Simulation summary

amorphous InGaZnO4 (cooled at 3 K/ps), O atom (bonded to 3 In and 1 Zn; 3.39 Å from the defect) at an O vacancy holding two H (charge 0; as two H on metals; the missing O was bonded to 1 In, 1 Ga and 2 Zn; nearest metals Ga at 1.9 Å, Zn at 2.2 Å, In at 2.4 Å, Zn at 2.5 Å and Ga at 3.5 Å) by DFT (r2SCAN) (remark: such values missed their lab check; a learned potential made the glass) -> ¹⁷O quadrupole coupling constant (C_Q) 2.36 MHz, EFG asymmetry parameter η 0.84
a-InGaZnO (In:Ga:Zn = 1:2:1), O atom (bonded to 1 In, 1 Ga and 2 Zn; 3.87 Å from the defect) at interstitial H (charge -1; as H on metal; nearest metals Ga at 1.6 Å, Zn at 2.1 Å, Ga at 2.7 Å, Ga at 3.1 Å and Ga at 3.2 Å) by HSE06 on r2SCAN geometries (remark: such values missed their lab check; a learned potential made the glass; usually not the lowest form at this charge; includes a lasting rearrangement of the glass) -> ¹⁷O quadrupole coupling constant (C_Q) -2.72 MHz
a-InGaZnO (In:Ga:Zn = 2:1:2), O atom (bonded to 3 In; 3.28 Å from the defect) at an O vacancy holding two H (charge +2; as one H on metal and a hydroxyl; the missing O was bonded to 2 In, 1 Ga and 1 Zn; nearest metals Zn at 1.9 Å, In at 2.2 Å, Ga at 2.4 Å, In at 2.6 Å and Zn at 3.2 Å) by HSE06 on r2SCAN geometries (remark: such values missed their lab check; a learned potential made the glass) -> ¹⁷O quadrupole coupling constant (C_Q) 5.35 MHz
amorphous InZnO_x (In/Zn = 1/3), O atom (bonded to 2 In and 2 Zn; 3.10 Å from the defect) at an O vacancy holding one H (charge -1; as H on metal; the missing O was bonded to 1 In and 3 Zn; nearest metals Zn at 2.0 Å, Zn at 2.1 Å, Zn at 2.4 Å, In at 2.5 Å and Zn at 3.1 Å) by HSE06 on r2SCAN geometries (remark: such values missed their lab check; a learned potential made the glass; it may ionize in a larger cell; metals trap two of the electrons, and in HSE06 such forms are almost never as stable as charge +1; includes a lasting rearrangement of the glass) -> ¹⁷O quadrupole coupling constant (C_Q) 3.38 MHz
amorphous In-Ga-Zn oxide (In:Ga:Zn = 4:2:3), O atom (bonded to 2 In and 1 Ga; 3.76 Å from the defect) at an O vacancy (charge 0; the missing O was bonded to 1 In, 1 Ga and 1 Zn; nearest metals Ga at 1.5 Å, In at 1.7 Å, Zn at 2.3 Å, In at 3.2 Å and Zn at 3.4 Å) by HSE06 on r2SCAN geometries (remark: such values missed their lab check; a learned potential made the glass) -> ¹⁷O quadrupole coupling constant (C_Q) 4.48 MHz
amorphous In-Ga-Zn oxide (In:Ga:Zn = 3:1:1), O atom (bonded to 3 In and 1 Zn; 3.29 Å from the defect) at interstitial H (charge -1; as H on metal; nearest metals In at 1.7 Å, In at 2.1 Å, In at 3.1 Å, In at 3.5 Å and Ga at 4.0 Å) by LAK on r2SCAN geometries (remark: such values missed their lab check; a learned potential made the glass; usually not the lowest form at this charge; includes a lasting rearrangement of the glass) -> ¹⁷O quadrupole coupling constant (C_Q) -1.29 MHz
amorphous GaZnO_x (Ga/Zn = 1/1), O atom (bonded to 1 Ga and 2 Zn at 1.78 to 1.91 Å), sample 1, generated by quenching, no defect introduced by LAK on r2SCAN geometries (remark: such values missed their lab check; a learned potential made the glass; the sign means little, as η is near 1) -> ¹⁷O quadrupole coupling constant (C_Q) -4.59 MHz
a-InGaZnO (In:Ga:Zn = 2:3:1), O atom (bonded to 1 In, 1 Ga and 1 Zn at 1.84 to 2.22 Å), sample 1, generated by quenching, no defect introduced by r2SCAN with semicore states (remark: such values missed their lab check; a learned potential made the glass) -> ¹⁷O quadrupole coupling constant (C_Q) 5.04 MHz
a-InGaZnO (In:Ga:Zn = 5:1:3), O atom (bonded to 4 In; 3.26 Å from the defect) at an O vacancy holding one H (charge +1; as H on metal; the missing O was bonded to 2 In, 1 Ga and 1 Zn; nearest metals Ga at 2.0 Å, In at 2.3 Å, In at 2.5 Å, Zn at 2.5 Å and In at 3.4 Å) by LAK on r2SCAN geometries (remark: such values missed their lab check; a learned potential made the glass; the sign means little, as η is near 1) -> ¹⁷O quadrupole coupling constant (C_Q) -1.73 MHz
a-InGaZnO (In:Ga:Zn = 1:1:2), O atom (bonded to 2 In and 2 Zn; 3.64 Å from the defect) at an O vacancy (charge 0; the missing O was bonded to 1 In and 3 Zn; nearest metals In at 1.6 Å, Zn at 1.8 Å, Zn at 2.3 Å, Zn at 2.4 Å and Ga at 3.6 Å) by HSE06 on r2SCAN geometries (remark: such values missed their lab check; a learned potential made the glass) -> ¹⁷O quadrupole coupling constant (C_Q) -3.48 MHz
a-InGaZnO (In:Ga:Zn = 10:1:1), O atom (bonded to 3 In and 1 Ga; 2.75 Å from the defect) at an O vacancy holding one H (charge +1; as H on metal; the missing O was bonded to 2 In, 1 Ga and 1 Zn; nearest metals In at 2.1 Å, Zn at 2.2 Å, In at 2.2 Å, Ga at 2.4 Å and In at 3.6 Å) by DFT (r2SCAN) (remark: such values missed their lab check; a learned potential made the glass) -> ¹⁷O quadrupole coupling constant (C_Q) 2.78 MHz, EFG asymmetry parameter η 0.88
a-InGaZnO (In:Ga:Zn = 1:4:1), O atom (bonded to 1 In, 1 Ga and 2 Zn at 1.87 to 2.17 Å), sample 2, generated by quenching, no defect introduced by HSE06 on r2SCAN geometries (remark: such values missed their lab check; a learned potential made the glass) -> ¹⁷O quadrupole coupling constant (C_Q) -3.71 MHz
a-InGaZnO (In:Ga:Zn = 2:2:1), O atom (neighbours Zn at 1.97 Å (which has 4 O), In at 2.10 Å (5 O), In at 2.15 Å (5 O), In at 2.55 Å (6 O); 3.25 Å from the defect) at interstitial H (charge -1; as H on metal; nearest metals Ga at 1.6 Å, In at 2.7 Å, Zn at 2.8 Å, In at 3.1 Å and Ga at 3.5 Å) by HSE06 on r2SCAN geometries (remark: such values missed their lab check; a learned potential made the glass; usually not the lowest form at this charge; includes a lasting rearrangement of the glass) -> ¹⁷O quadrupole coupling constant (C_Q) 3.50 MHz, EFG asymmetry parameter η 0.56
amorphous GaZnO_x (Ga/Zn = 1/2), O atom (bonded to 1 Ga and 3 Zn; 3.66 Å from the defect) at interstitial H (charge -1; as H on metal; nearest metals Zn at 1.6 Å, Zn at 1.6 Å, Zn at 2.6 Å, Zn at 2.8 Å and Zn at 3.5 Å) by DFT (r2SCAN) (remark: such values missed their lab check; a learned potential made the glass; usually not the lowest form at this charge; includes a lasting rearrangement of the glass) -> ¹⁷O quadrupole coupling constant (C_Q) -1.88 MHz, EFG asymmetry parameter η 0.77
a-InGaZnO (In:Ga:Zn = 2:1:1), O atom (bonded to 3 In and 1 Zn; 3.10 Å from the defect) at an O vacancy holding one H (charge +1; as H on metal; the missing O was bonded to 2 In, 1 Ga and 1 Zn; nearest metals In at 2.1 Å, Zn at 2.2 Å, In at 2.2 Å, Ga at 2.5 Å and Zn at 3.0 Å) by DFT (r2SCAN) (remark: such values missed their lab check; a learned potential made the glass; the sign means little, as η is near 1) -> ¹⁷O quadrupole coupling constant (C_Q) 1.98 MHz, EFG asymmetry parameter η 0.93
amorphous InGaO_x (In/Ga = 1/1), O atom (bonded to 2 In and 1 Ga at 1.80 to 2.22 Å), sample 4, generated by quenching, no defect introduced by DFT (r2SCAN) (remark: such values missed their lab check; a learned potential made the glass) -> ¹⁷O quadrupole coupling constant (C_Q) 4.74 MHz, EFG asymmetry parameter η 0.81
a-InGaZnO (In:Ga:Zn = 4:1:1), O atom (bonded to 3 In and 1 Zn; 2.82 Å from the defect) at an O vacancy holding one H (charge -1; as H on metal; the missing O was bonded to 1 In and 2 Ga; nearest metals Zn at 1.7 Å, In at 1.8 Å, In at 2.3 Å, In at 2.4 Å and Ga at 3.5 Å) by DFT (r2SCAN) (remark: such values missed their lab check; a learned potential made the glass; metals trap two of the electrons, and in HSE06 such forms are almost never as stable as charge +1) -> ¹⁷O quadrupole coupling constant (C_Q) 3.92 MHz, EFG asymmetry parameter η 0.65
a-InGaZnO (In:Ga:Zn = 1:3:2), O atom (bonded to 2 In and 1 Zn; 3.06 Å from the defect) at an O vacancy (charge 0; the missing O was bonded to 1 In, 1 Ga and 2 Zn; nearest metals Ga at 1.4 Å, Zn at 1.4 Å, In at 2.5 Å, Zn at 2.7 Å and Zn at 3.4 Å) by LAK on r2SCAN geometries (remark: such values missed their lab check; a learned potential made the glass; the sign means little, as η is near 1) -> ¹⁷O quadrupole coupling constant (C_Q) -4.34 MHz
amorphous In-Ga-Zn oxide (In:Ga:Zn = 5:1:6), O atom (bonded to 2 In and 2 Zn; 3.67 Å from the defect) at interstitial H (charge -1; as a hydroxyl; nearest metals Zn at 2.1 Å, In at 2.4 Å, Zn at 2.5 Å, Zn at 2.6 Å and Zn at 2.9 Å) by HSE06 on r2SCAN geometries (remark: such values missed their lab check; a learned potential made the glass; the structure isn't a minimum in HSE06; it may ionize in a larger cell; metals trap two of the electrons, and in HSE06 such forms are almost never as stable as charge +1; includes a lasting rearrangement of the glass) -> ¹⁷O quadrupole coupling constant (C_Q) 2.42 MHz
amorphous InGaO_x (In/Ga = 3/1), O atom (bonded to 1 In and 2 Ga; 3.20 Å from the defect) at an O vacancy (charge 0; the missing O was bonded to 2 In and 1 Ga; nearest metals Ga at 1.6 Å, In at 2.0 Å, In at 2.6 Å, In at 2.9 Å and In at 3.7 Å) by DFT (r2SCAN) (remark: such values missed their lab check; a learned potential made the glass) -> ¹⁷O quadrupole coupling constant (C_Q) 3.98 MHz, EFG asymmetry parameter η 0.64
amorphous In-Ga oxide (In:Ga = 1:5), O atom (bonded to 3 Ga; 2.60 Å from the defect) at an O vacancy holding one H (charge -1; as H on metal; the missing O was bonded to 3 Ga; nearest metals Ga at 1.9 Å, Ga at 2.0 Å, Ga at 2.6 Å, Ga at 3.2 Å and Ga at 3.4 Å) by HSE06 on r2SCAN geometries (remark: such values missed their lab check; a learned potential made the glass; metals trap two of the electrons, and in HSE06 such forms are almost never as stable as charge +1) -> ¹⁷O quadrupole coupling constant (C_Q) 5.28 MHz
a-InGaZnO (In:Ga:Zn = 3:1:2), O atom (bonded to 2 In, 1 Ga and 1 Zn; 2.27 Å from the defect) at interstitial H (charge +1; as a hydroxyl; nearest metals Zn at 2.5 Å, Ga at 2.5 Å, In at 2.6 Å, In at 2.8 Å and In at 2.9 Å) by LAK on r2SCAN geometries (remark: such values missed their lab check; a learned potential made the glass) -> ¹⁷O quadrupole coupling constant (C_Q) 4.05 MHz
a-InGaZnO (In:Ga:Zn = 3:2:1), O atom (neighbours Ga at 1.83 Å (which has 4 O), Zn at 1.86 Å (4 O), In at 2.17 Å (6 O); 2.95 Å from the defect) at an O vacancy (charge 0; the missing O was bonded to 2 In and 1 Zn; nearest metals In at 1.6 Å, In at 2.3 Å, Ga at 2.8 Å, Zn at 2.9 Å and Ga at 3.4 Å) by LAK on r2SCAN geometries (remark: such values missed their lab check; a learned potential made the glass) -> ¹⁷O quadrupole coupling constant (C_Q) 4.50 MHz, EFG asymmetry parameter η 0.10